At the HISS level, NbWGeSi3 (P4mm, No. 99) shows a mean density of states in a window of roughly ±0.4 eV centred on EF of 0.185 states/eV per atom.
According to r2SCAN, a neutral vacancy on the Ti sublattice in Ti2WCu (P4/mmm, No. 123) (32-atom cell, chemical potentials of the pure elements) has a formation enthalpy of 3.34 eV.
According to r²SCAN+D3(BJ), TlCl3 (C2/m, No. 12) has a bulk modulus B0 of 15 GPa.
At the PBEsol+DMFT level, WMnFeAl (F-43m) shows a calculated energy band gap of 0.00 eV.
According to PBEsol, ordered Al0.75In0.25O (Amm2, No. 38) has an electron band mass of 0.99 mₑ.
According to r²SCAN+SOC, a substitutional N impurity at the S site in famatinite Cu3SbS4 (I-42m, No. 121) (doped with 25% nitrogen) has a mean density of states in a window of roughly ±0.4 eV centred on EF of 0.501 states/eV per atom.
At the HISS level, Pb substituting for In (11-fold site) in BaAu4In6 (P-6m2) (1 in 18) (remark: doubtful) shows a mean density of states in a window of roughly ±0.4 eV centred on EF of 0.337 states/eV per atom.
According to r2SCAN, a substitutional Si impurity at the Bi site in Sr4BiP2 (I-42d, No. 122) (1 out of 4) has a mean density of states in a window of roughly ±0.4 eV centred on EF of 0.728 states/eV per atom.
According to PBEsol, Hf substituting for Ti (site 2 of 4) in Ti4CrCN4 (R3m) (1 in 16) has a substitution energy E_sub of 0.41 eV.
At the HSE06 level, the (10-10) surface of YPtNi (P-62m, No. 189) (11.7-Å-thick slab) (remark: doubtful: it includes the strain energy of another functional's geometry) shows a surface energy γ of 1.63 J m-2.
According to HSE06, the (11-20) surface of MgV4AlC2 (P-6m2, No. 187) (7.3-Å-thick slab) (remark: doubtful: it includes the strain energy of another functional's geometry) has a surface energy γ of 2.68 J m-2.
According to r2SCAN, Cs4RbCuSb2 (R-3m) has an electron band mass of 0.23 mₑ.
At the r2SCAN level, ordered ScAs0.25P0.25Sb0.5 (P4/mmm, No. 123) shows a mean density of states in a window of roughly ±0.4 eV centred on EF of 0.133 states/eV per atom and a mixing enthalpy with respect to P4/mmm Sc2AsSb and P4/mmm Sc2PSb of 1.807 meV/atom.
According to optPBE-vdW, the (010) surface of NiCo2Se4 (C2/m) (7.1 Å film) has a mean density of states in a window of roughly ±0.2 eV centred on EF of 0.744 states/eV per atom.
At the HSE06 level, Cs2AgAuTe2 (P-6m2, No. 187) shows a calculated maximum bandgap in the neighbourhood of the Fermi energy of 0.231 eV and a calculated energy separation between the highest filled and lowest empty states of 0.231 eV.
According to PBEsol, neutral antisite Cu on the Ga sublattice in Cu9ZnGa2 (P4/mmm, No. 123) (48-atom cell, chemical potentials of the pure elements) has a formation enthalpy of 0.42 eV.
According to r2SCAN, Ru substituting for Ge in Hf3Ge2 (P4/mbm) (1 in 12) has a substitution energy E_sub of 1.47 eV.
At the r²SCAN+SOC level, a substitutional O impurity at the C site in Nb8CN4 (P4/mmm, No. 123) (1 out of 4) shows a mean density of states in a window of roughly ±0.4 eV centred on EF of 0.571 states/eV per atom.
According to r2SCAN, a substitutional Ag impurity at the Cd site in CdBi2 (I4122, No. 98) (1 out of 8) has a substitution energy E_sub of 0.81 eV.
According to r2SCAN, a thin (001)-oriented layer of Pd2AuCu2 (thickness ≈ 9 Å, indexed as {110} in the underlying tetragonal cell, Zn substituted for the outermost Pd) has a work function φ of 4.17 eV.
According to r²SCAN+D3(BJ)-ATM, Sc2AgGa2 (P4/mbm, No. 127) has a calculated energy band gap of 0.00 eV.
At the r2SCAN level, a neutral Pb vacancy (11-fold site) in Pb4F7I (Cmcm) (24-atom cell, from the pure elements) (remark: doubtful: the cell's symmetry or starting geometry may have kept it from a lower structure) shows a formation enthalpy of 5.85 eV.
At the r2SCAN level, BaAu3Bi3 (P63/m, No. 176) shows a mean density of states in a window of roughly ±0.4 eV centred on EF of 0.350 states/eV per atom.
At the AM05 level, Sc3CoAl5 (Amm2) shows a mean density of states in a window of roughly ±0.4 eV centred on EF of 0.554 states/eV per atom.